We ran MACE-MPA-0 (machine-learned potential) on Mn6IrPt (No. 187) and found that its Hill shear modulus is 95.92 GPa, its modulus of elasticity (Hill average) is 219.4 GPa, its elastic tensor component C11 is 283.9 GPa, its elastic tensor component C12 is 52.35 GPa, its elastic tensor component C13 is 0.15 GPa and its elastic tensor component C33 is 257.1 GPa.

We ran HSE06@PBE on AlBN2 (No. 156) (+2% biaxial strain in the (0001) plane, other dimensions held) and found that its computed minimum vertical band gap is 6.134 eV.

We ran PBE on ordered Mg0.25Zn0.75O (No. 121) (-1.5% biaxial strain in the (100) plane) and found that its c-axis lattice parameter is 9.087 Å, its density ρ is 4.854 g/cm^3, its average nearest-neighbor distance ⟨dNN⟩ is 1.986 Å, its shortest center-to-vertex distance in the O coordination polyhedron is 1.979 Å, its longest O–neighbour distance in the first coordination sphere is 1.998 Å and its out-of-plane strain normal to (100) is 2.131 %.

When ordered PbZr0.5Ti0.5O3 (No. 38) is calculated with MACE-MPA-0 (machine-learned potential) (remark: doubtful: it relaxed to a cell whose proportions differ from the given one's by over 8%), the bulk modulus B is 65 GPa. In the lab, PbZr0.5Ti0.5O3 (alloy) shows a bulk modulus of 76 GPa (ceramic, sample possibly porous).

We ran PBEsol on ScLuO3 (No. 167) and found that its unit cell dimension a is 5.595 Å, its density ρ is 6.889 g/cm^3 and its average nearest-neighbor distance ⟨dNN⟩ is 2.008 Å.

We ran LDA on ordered AlSe0.5S0.5 (No. 160) and found that its conduction-band effective mass is 0.42 m0.

When BiInGa2O6 (No. 146) is calculated with LDA, the direction-averaged hole mass mh (harmonic mean) is 1.711 m0.

We ran RPBE on BiIn3O6 (No. 146) and found that its direction-averaged hole mass mh (harmonic mean) is 2.401 m0.

We ran LDA on a nanosheet of BiInSe2Te (remark: doubtful) and found that its IP is 6.20 eV.

We ran GW (G₀W₀@PBE) on Ca3AsSb (No. 25) and found that its computed band gap is 1.52 eV.

When ordered Cd0.2Zn0.8S (No. 160) (-1% uniaxial strain along [0001]) is calculated with PBEsol, the mean transverse normal strain is 0.283 %.

We ran PBEsol on InAlPBi (No. 160) and found that its density ρ is 5.641 g/cm^3, its average nearest-neighbor distance ⟨dNN⟩ is 2.580 Å, its unit cell dimension a is 4.231 Å, its c-axis lattice parameter is 21.74 Å and its avg. NN distance at the Bi site (4 neighbors) is 2.788 Å.